DFT results

iridium [Fm-3m, cubic], H adatom on the (111) surface, vicinal (332) face without reconstruction, 12.5 Å terraces separated by close-packed B ledges (triangular microfacets), one hydrogen atom per 8.1 Å of ledge, H sitting at the centre of the terrace and bonding to 1 of its Ir atoms
functional: DFT-PBEsol
Δz above the unrelaxed top layer of the terrace: 1.60 angstrom
minimum H-Ir distance: 1.60 angstrom